HSEsol run on cubic Ir2Si (space group Fm-3m, cubic) finished: transverse speed of sound in a polycrystal = 1.826 km/s, elastic Debye temperature = 253.9 K
GGA-PBEsol run on CuAgGa2Se4 (space group I-4) finished: transverse speed of sound in a polycrystal = 2.057 km/s, elastic Debye temperature = 242.0 K
GGA-PBEsol run on triclinic ZnMnHg2S2Se2 (space group P1, triclinic) finished: transverse speed of sound in a polycrystal = 1.625 km/s, elastic Debye temperature = 189.4 K
PET-OMAD-S (machine-learned potential) run on cubic In2Ti6CN (space group Fm-3m, cubic) finished: transverse speed of sound in a polycrystal = 3.249 km/s, elastic Debye temperature = 443.1 K
GGA-PBEsol run on K3NaZn2Se4 (space group Cm) finished: transverse speed of sound in a polycrystal = 1.615 km/s, elastic Debye temperature = 178.7 K
B3LYP run on Zn3Si2GeP6 (space group C2) finished: transverse speed of sound in a polycrystal = 3.991 km/s, elastic Debye temperature = 483.2 K
MACE-MPA-0 (machine-learned potential) run on monoclinic ZnSn2PbSe2S2 (space group Cm, monoclinic) finished: transverse speed of sound in a polycrystal = 1.512 km/s, elastic Debye temperature = 166.2 K
PET-MAD-S 1.6 (machine-learned potential) run on Fr2Rb6TeSe3 (space group Fmm2) finished: transverse speed of sound in a polycrystal = 1.266 km/s, elastic Debye temperature = 116.4 K
PET-OMAD-S (machine-learned potential) run on cubic Ir4ZrHf3As4 (space group P-43m, cubic) finished: transverse speed of sound in a polycrystal = 1.969 km/s, elastic Debye temperature = 248.1 K
MACE-MPA-0+D3(BJ) (machine-learned potential) run on orthorhombic Cs2P2S5O (space group Imm2, orthorhombic) finished: transverse speed of sound in a polycrystal = 1.377 km/s, elastic Debye temperature = 148.5 K
GGA-PBEsol run on orthorhombic Nb2Pb2O7 (space group Cmc21, orthorhombic) finished: transverse speed of sound in a polycrystal = 2.480 km/s, elastic Debye temperature = 340.4 K
MACE-MPA-0 (machine-learned potential) run on Mg3ZnS2Te2 (space group C2) finished: transverse speed of sound in a polycrystal = 2.228 km/s, elastic Debye temperature = 246.6 K
GGA-PBEsol run on orthorhombic ZnAuCsSe2 (space group Cmme, orthorhombic) finished: transverse speed of sound in a polycrystal = 1.215 km/s, elastic Debye temperature = 133.3 K
GGA-PBEsol run on tetragonal Cu8Mn (space group I4/mmm, tetragonal) (remark: not the ground state) finished: transverse speed of sound in a polycrystal = 2.463 km/s, elastic Debye temperature = 364.3 K
GGA-PBEsol run on In3GaPSb3 (space group Amm2) finished: transverse speed of sound in a polycrystal = 1.987 km/s, elastic Debye temperature = 211.0 K
GGA-PBEsol run on tetragonal Ga5P4Sb (space group I-4, tetragonal) finished: transverse speed of sound in a polycrystal = 3.225 km/s, elastic Debye temperature = 382.8 K